Simulation summary

According to r2SCAN, the 22 O atoms (those within 4 Å of the defect) at an O vacancy with one H 4.0 Å away (charge -1; as H on metal; the missing O was bonded to 1 In, 1 Ga and 1 Zn; the metals nearest to the vacant site are Ga at 1.4 Å, In at 1.7 Å, Zn at 2.2 Å, Zn at 3.3 Å and In at 3.5 Å) in amorphous InGaZnO4 (remark: not checked against measurements; a learned potential made the glass; metals trap two of the electrons, and in HSE06 such forms are almost never as stable as charge +1; without the cell's charged background, about 0.2 eV higher per unit of positive charge) has an average initial-state O 1s core-level binding energy shift relative to the same atoms in the defect-free structure of -0.02 eV. According to G0W0@ωB97X-D3(BJ)//ωB97X-D3(BJ), gaseous SnCl3(OAc) (name: (acetato)trichlorotin) (remark: not checked against measurements) has a negative of the energy of occupied level 2 relative to vacuum, counted from the highest, degenerate levels grouped of 12.0 eV, a negative of the energy of occupied level 3 relative to vacuum, counted from the highest, degenerate levels grouped of 12.2 eV, a negative of the energy of occupied level 4 relative to vacuum, counted from the highest, degenerate levels grouped of 12.2 eV, a negative of the energy of occupied level 5 relative to vacuum, counted from the highest, degenerate levels grouped of 12.3 eV, a negative of the energy of occupied level 6 relative to vacuum, counted from the highest, degenerate levels grouped of 12.8 eV and a negative of the energy of occupied level 7 relative to vacuum, counted from the highest, degenerate levels grouped of 13.5 eV. At the ωB97X-D3(BJ) level, the gas-phase formation of SiHCl2SCH3 and HCl from SiHCl3 and CH3SH by protonolysis shows an activation entropy at 298 K and 1 bar relative to the separated reactants on the singlet surface of -161.4 J/(mol K) and a ΔZPE‡ (singlet, relative to separated reactants) of -1.7 kJ/mol. According to transition-state theory on r²SCAN+rVV10, the reaction Si-N + HCl → Si-Cl + H-N of one molecule with one Si-N bond in Si-rich hydrogenated amorphous silicon nitride (a-SiN:H, 13 at.% H, Si52N56H16 supercell) (one representative 1.75 Å bond, attacked Si coordinated by 1 H and 3 N, leaving N by 3 Si at 108° and 133° to that bond) (remark: not checked against measurements; the glass is a bond-switching model; the highest of 2 saddles; no tunnelling or back reaction) has a log₁₀(k_0/s⁻¹) at 900 °C, with the zero-point term absorbed into the prefactor k_0 of 13.1. At the rev-vdW-DF2 level, CH3CH(CH3)NH2 adsorbed on Al/Cu-terminated η2-CuAl(001) (axes b < c < a) shows an adsorption zero-point energy difference, adsorbed minus free state of 0.06 eV, a q_ads (Bader) of -0.11 e, a ΔΦ upon adsorption (1 adsorbate per 1.23 nm²) of -0.79 eV and an ω_max of the adsorbate (harmonic) of 3337 cm-1. According to B3LYP-D4/C-PCM, the intermediate in the aqueous cleavage of the Si-C bond of Si(OSiH3)2(OH)-CH3 (a cluster model of a low-k organosilicate) by water (helped by ethylenediamine) (3 further explicit waters, etchant at 1 mol/L, associative path; at this point: adduct) has a distance between the central Si and the leaving C of 1.883 angstrom. According to HISS, a pair made of H at an interstitial site and N replacing As in zinc-blende GaAs (F-43m) (spin state with total moment 1 μB for defect charge 0 and 0 μB for defect charge -1, metastable form of the defect at charge 0) (remark: from an extrapolated curve; such values missed their lab check) has a Franck–Condon relaxation energy in charge state 0 after a vertical transition from charge state -1 of 1.06 eV. According to HISS, interstitial H near the interface of amorphous Al2O3 on SnO(001) (0.2 Å into the SnO from interface 1, bonded to 1 O at charge +1, bonded to 1 Sn at charge -1, Fermi level at the VBM of SnO, against H2 molecules) (remark: one site in one model; not checked against measurements) has an E^f (q = +1) of -0.24 eV, an E^f (q = 0) of 1.69 eV and an E^f (q = -1) of 1.16 eV. At the rev-vdW-DF2 level, the CH2C(C)CC adsorbate on the Al/Ru-terminated RuAl(110) facet (remark: this method missed its lab check) shows a formation energy w.r.t. CH4(g) + H2(g) of 6.25 eV. At the PBEsol on HSE06 geometries level, Ir on Zr's site in monoclinic ZrO2 (P21/c) (charge 0, spin 1/2, about C1 symmetry, nucleus: Zr with 7 O at 2.05 to 2.26 Å, 3.2 Å from the atom with the most spin) (remark: hardly checked against measurements for such a metal; the isotropic part is numerically unsure by about 3 MHz; the isotropic part lacks core polarization) shows an a_iso(⁹¹Zr) of -18.3 MHz. According to r²SCAN+rVV10, the reaction Ge-Se + HCl → Ge-Cl + H-Se of one molecule with one Ge-Se bond in a-GeSe2 (at the transition state, at one 2.4 Å Ge–Se bond picked for a low product, with the attacked Ge bonded to 4 Se, and the leaving Se to 2 Ge at 79° to the bond) (remark: a learned potential made the glass; the highest of 3 saddles) has a Bader charge on Ge at the site of attack of 1.01 e, a QTAIM charge of the leaving Se atom of -0.16 e, an AIM charge on the chlorine atom from the reactant molecule of -0.68 e and a net atomic charge of the transferred H from Bader analysis of 0.10 e. At the RPBE on rescaled r²SCAN geometries level, He trapped at a vacancy of N in tetragonal Ti2N (P42/mnm) (He adjacent to 4 Ti) (remark: not checked against measurements) shows an interstitial He–vacancy binding energy without zero-point correction (positive = attractive) of 0.35 eV and a zero-point-corrected vacancy binding energy E_bind of interstitial He (ZPE from r2SCAN, positive when binding is favorable) of 0.33 eV.